First-principles data

Task: estimate the DFT-r2SCAN result for H3SI [R3m, no. 160].
Answer: density 2.87 g/cm^3, E_hull (compound itself excluded from the hull) -32 meV per atom and cohesive energy 2.38 eV atom⁻¹